Formula & Symmetry & Case & Method & Remark & Apparent charge-carrier density from the modulus of the mean Hall constant at 295 K [×10²² cm⁻³] & Carrier Hall mobility normalised to a mean free path of 1 nm at 295 K [cm2/V·s] \\
\hline
MgHg$_2$ & No. 139 & r2SCAN-optimized geometry & HSE06 + Boltzmann transport with a constant mean free path & the same calculation in r2SCAN missed its lab check & 15.2 & 0.321 \\
LuPtGe & No. 62 & r²SCAN geometry, b < a < c setting & r2SCAN + Boltzmann transport with a constant mean free path & this method missed its lab check; so anisotropic that a polycrystal's value can lie far from the mean & 2.84 & 1.26 \\